Calculated properties

Mn2SeSO8 (Amm2) by DFT-LDA → direction-averaged hole mass m$_{h}$ (harmonic mean) 1.192 mₑ, largest local magnetic moment (spin contribution) 4.794 μB
monoclinic Br$_{2}$ICl (C2/m) by mTASK → direction-averaged hole mass m$_{h}$ (harmonic mean) 1.411 mₑ
NbSe2Br2 (C2/m), sheet, 1 layer by r2SCAN+D3(BJ)-ATM (remark: doubtful) → direction-averaged hole mass m$_{h}$ (harmonic mean) 3.555 mₑ
monoclinic RuSbS (P2$_{1}$) by DFT (PBEsol) → direction-averaged hole mass m$_{h}$ (harmonic mean) 0.634 mₑ
rhombohedral Bi$_{2}$S$_{2}$Se (R$\bar{3}$m) by DFT-LDA → direction-averaged hole mass m$_{h}$ (harmonic mean) 0.232 mₑ
triclinic ordered Mo$_{0.5}$W$_{0.5}$O$_{3}$ (P$\bar{1}$) by rev-vdW-DF2 (remark: doubtful) → direction-averaged hole mass m$_{h}$ (harmonic mean) 1.742 mₑ
monoclinic CaBiTeSeBr (C2/m) by DFT (PBEsol) → direction-averaged hole mass m$_{h}$ (harmonic mean) 1.659 mₑ, energy of mixing ΔE$_{mix}$ (reference states: CaBiSe$_{2}$Br and CaBiTe$_{2}$Br, both in space group C2/m) 0.841 meV per atom
monoclinic CsRbPbCd$_{2}$Se$_{4}$ (Cm) by r2SCAN meta-GGA → direction-averaged hole mass m$_{h}$ (harmonic mean) 1.122 mₑ, energy of mixing ΔE$_{mix}$ (reference states: Rb$_{2}$PbCd$_{2}$Se$_{4}$ and Cs$_{2}$PbCd$_{2}$Se$_{4}$, both in space group C2/m) 2.143 meV per atom
tetragonal Rb$_{2}$TeCl$_{6}$ (I4/m) by mBEEF (remark: doubtful) → direction-averaged hole mass m$_{h}$ (harmonic mean) 2.791 mₑ
monoclinic SnZrBr$_{6}$ (C2/m) by GLLB-SC (remark: doubtful) → direction-averaged hole mass m$_{h}$ (harmonic mean) 0.489 mₑ
Cu2MoSe4 (I-42m), sheet, 1 layer by DFT-LDA → direction-averaged hole mass m$_{h}$ (harmonic mean) 0.449 mₑ
monoclinic CuIrS$_{2}$ (C2/m) by DFT-LDA → direction-averaged hole mass m$_{h}$ (harmonic mean) 0.944 mₑ
tetragonal Ag$_{2}$AuVSe$_{4}$ (P$\bar{4}$2m) by r2SCAN meta-GGA → direction-averaged hole mass m$_{h}$ (harmonic mean) 0.537 mₑ
triclinic Mg$_{2}$MnI$_{3}$Br$_{3}$ (P1) by r2SCAN+SOC (remark: doubtful) → direction-averaged hole mass m$_{h}$ (harmonic mean) 1.028 mₑ
corundum-type Mg$_{4}$Ta$_{2}$O$_{9}$ by r2SCAN meta-GGA (remark: doubtful) → direction-averaged hole mass m$_{h}$ (harmonic mean) 1.316 mₑ
tetragonal Ga$_{2}$VPO$_{8}$ (P$\bar{4}$) by r2SCAN meta-GGA (remark: doubtful) → direction-averaged hole mass m$_{h}$ (harmonic mean) 8.590 mₑ
trigonal Cd$_{5}$HgTe$_{6}$ (P31m) by DFT (PBEsol) → direction-averaged hole mass m$_{h}$ (harmonic mean) 0.120 mₑ, energy of mixing ΔE$_{mix}$ (reference states: HgTe and CdTe, both in space group P63mc) 2.098 meV per atom
monoclinic ordered Mg$_{0.5}$Hg$_{0.25}$Zn$_{0.25}$Se$_{0.25}$S$_{0.75}$ (Cm) by HSE06 hybrid DFT → direction-averaged hole mass m$_{h}$ (harmonic mean) 0.471 mₑ, energy of mixing ΔE$_{mix}$ (reference states: Mg$_{2}$HgZnSe$_{4}$ and Mg$_{2}$HgZnS$_{4}$, both in space group I$\bar{4}$2m) 3.941 meV per atom
monoclinic CaLaGaS$_{4}$ (P2$_{1}$/m) by WC → direction-averaged hole mass m$_{h}$ (harmonic mean) 0.590 mₑ
tetragonal AgZnAsO$_{4}$ (I$\bar{4}$) by DFT (PBEsol) (remark: doubtful) → direction-averaged hole mass m$_{h}$ (harmonic mean) 2.186 mₑ
monoclinic ScTl$_{5}$S$_{4}$ (C2/m), 2D form, 2-layer by rVV10 (remark: doubtful: the cells may differ in a second way, such as a distortion that only some of them made, so their differences needn't come from the stated change) → direction-averaged hole mass m$_{h}$ (harmonic mean) 0.376 mₑ
LiLa2TaO6 (R-3) by BLYP → direction-averaged hole mass m$_{h}$ (harmonic mean) 1.430 mₑ
monoclinic Ag$_{2}$Ga$_{2}$S$_{3}$O (C2) by r2SCAN meta-GGA (remark: doubtful) → direction-averaged hole mass m$_{h}$ (harmonic mean) 1.289 mₑ
cubic Al$_{4}$PN$_{3}$ (Pm$\bar{3}$m) by LAK → direction-averaged hole mass m$_{h}$ (harmonic mean) 0.446 mₑ
OsGe (P213) by TPSS → direction-averaged hole mass m$_{h}$ (harmonic mean) 1.272 mₑ, median ħω of optical transitions 2.214 eV
monoclinic HfSn$_{2}$S$_{4}$Se$_{2}$ (C2/m) by r2SCAN+D3(BJ) (remark: doubtful) → direction-averaged hole mass m$_{h}$ (harmonic mean) 0.520 mₑ
monoclinic Pb$_{4}$SnSSe$_{4}$ (C2/m) by optB88-vdW (remark: doubtful) → direction-averaged hole mass m$_{h}$ (harmonic mean) 0.115 mₑ
NaAgBi2W4O16 (Cm) by DFT (PBEsol) (remark: doubtful: two programs disagree under PBEsol) → direction-averaged hole mass m$_{h}$ (harmonic mean) 3.209 mₑ
Mg2PbS3 (P-3m1) by DFT (PBEsol) → direction-averaged hole mass m$_{h}$ (harmonic mean) 0.394 mₑ, G$_{VRH}$ 40.95 GPa, polycrystalline Young's modulus (Hill) 103.1 GPa, single-crystal elastic constant C11 116.2 GPa, single-crystal elastic constant C12 42.87 GPa
triclinic ordered InSe$_{0.75}$S$_{0.25}$ (P1) by r2SCAN+D3(BJ) → direction-averaged hole mass m$_{h}$ (harmonic mean) 0.341 mₑ, energy of mixing ΔE$_{mix}$ (reference states: InSe and InS, both in space group C2/m) 3.302 meV per atom
SrCaNI (R-3m) by DFT (PBEsol) (remark: doubtful) → direction-averaged hole mass m$_{h}$ (harmonic mean) 2.401 mₑ
orthorhombic ordered In$_{0.5}$Al$_{0.5}$Se (Pnma) by HSE06 hybrid DFT → direction-averaged hole mass m$_{h}$ (harmonic mean) 0.993 mₑ